When ordered Ga0.5Al0.5P (C2/m) is calculated with vdW-DF-C09, the enthalpy of formation is -0.3 eV atom⁻¹.

We ran SevenNet-0 (machine-learned potential) on CsCo2P2 (I4/mmm) and found that its cell volume per atom is 20 Å³/atom.

When F2 O1 Se1 (P21/m) (4 GPa) is calculated with PBEsol+D3 (remark: without LO-TO splitting), the highest Γ-point phonon frequency is 929 cm-1.

We ran PBEsol on InGaNSb (P21/m) and found that its lowest q = 0 optical phonon frequency ν_opt (minus sign if imaginary) is -297.9 cm-1.

We ran PBEsol on O6 Pb1 Sn1 Ti2 (P4mm) (remark: without LO-TO splitting) and found that its highest Γ-point phonon frequency is 877 cm-1.

When H1 Na2 P1 (I4mm) is calculated with PBEsol, the orientationally averaged electronic relative permittivity ε_r,∞ is 4.823 and the long-wavelength refractive index n_∞ averaged over polarisation directions is 2.196.

We ran HSE06 on Al3 Ir4 Ti1 (I4/mmm) (remark: doubtful: it relaxed to a cell whose proportions differ from the given one's by over 8%) and found that its enthalpy of formation is -1.1 eV atom⁻¹.

We ran HSE06 on ScPb (P21/m) and found that its calculated bandgap energy is 0.0 eV.

We ran r2SCAN+D3(BJ) on C4 F12 P2 (P-1) (1 GPa) and found that its longest P bond length in the first coordination shell is 1.910 Å and its volume change is -7.434 %.

We ran BLYP on Al2 O6 Sn1 Zn1 (R3) and found that its calculated bandgap energy is 2.4 eV.

We ran PBEsol on Mg2LaTaO6 (R-3) (remark: without LO-TO splitting) and found that its highest Γ-point phonon frequency is 761 cm-1.

When Nb5Mo3 (P4/mmm) (at 6 GPa) is calculated with PBEsol (remark: without LO-TO splitting), the highest Γ-point phonon frequency is 267 cm-1.

We ran PBEsol on Ge2 In1 O7 Y1 (C2) (biaxially strained by +1% in the (001) plane) (remark: without LO-TO splitting) and found that its highest Γ-point phonon frequency is 872 cm-1.

When Ca1 O2 (C2/c) (+3% axial strain in the [010] direction) is calculated with r²SCAN, the ΔE vs. the undeformed cell is 4.503 meV per atom and the uniaxial stress σ (positive in tension) is 3.897 GPa.

When orthorhombic CsPbBr3 (-2.4% axial strain in the [100] direction) is calculated with HSE06, the calculated minimum vertical band gap is 3.833 eV.

We ran r2SCAN-L on Ti2VB6 (P6/mmm) and found that its enthalpy of formation is -0.9 eV atom⁻¹.

When Ga1 In1 Ti1 Y1 (F-43m) is calculated with SOGGA (remark: not the ground state), the lowest q = 0 optical phonon frequency ν_opt (minus sign if imaginary) is 136.1 cm-1.

When Al1 Cu1 Ir2 (Fm-3m) is calculated with PBEsol, the enthalpy of formation is -0.3 eV atom⁻¹.

When Nb2WMo (P4mm) is calculated with r²SCAN, the electron-phonon resistivity at 300 K is 5 μΩ cm.

We ran r²SCAN on ordered In0.5Al0.5Te (C2/m) and found that its enthalpy of formation is -0.4 eV atom⁻¹.

When Au1 Pt1 Sc1 (I4mm) is calculated with rev-vdW-DF2, the density of states within about 0.2 eV of the Fermi energy is 0.503 states/eV per atom and the mean carrier speed at the Fermi energy is 4.746 10⁵ m/s.

When Y4Au3Li (P4/mmm) is calculated with r²SCAN, the cell volume per atom is 24 Å³/atom.

As measured, Pb1 S2 Sn1 (Pnma) has an optical gap of 1.05 eV. We ran SCAN0 on Pb1 S2 Sn1 (R-3m) and found that its calculated bandgap energy is 0.9 eV.

We ran LDA on Al1 Cu1 Se2 (P42/m) and found that its energy relative to the I-42d phase is 177.1 meV per atom.

We ran optPBE-vdW on Br6 Cd1 In1 Rb1 (P312) and found that its calculated minimum vertical band gap is 2.414 eV.

When MgSc2Te4 (R-3m) is calculated with PET-MAD-S 1.6+D3(BJ) (machine-learned potential), the VRH shear modulus G is 19.90 GPa, the modulus of elasticity (Hill average) is 49.46 GPa, the elastic stiffness constant C11 is 76.25 GPa, the elastic stiffness constant C12 is 17.79 GPa, the elastic stiffness constant C13 is 15.84 GPa and the elastic stiffness constant C33 is 45.49 GPa.

When In1 Mn1 (P6/mmm) (+1% axial strain in the [11-20] direction) is calculated with r²SCAN (remark: without LO-TO splitting), the highest Γ-point phonon frequency is 249 cm-1.

When Cu1 Sc2 Si2 (P4/mbm) is calculated with PBEsol, the enthalpy of formation is -0.7 eV atom⁻¹.

We ran PBEsol on Co1 H6 Sc1 (R-3m) (remark: doubtful: the gap is so narrow that the bands may be inverted) and found that its CBM effective mass is 0.87 m₀.

When C4 Si1 Ta2 Ti1 (P3m1) is calculated with r²SCAN, the cell volume per atom is 13 Å³/atom.

When Pt5 Sb1 Zr1 (P4/mmm) is calculated with PBEsol, the K_0 is 198 GPa.

We ran r²SCAN on ordered Cs0.5Rb0.5CdBi (P4mm) and found that its cell volume per atom is 38 Å³/atom.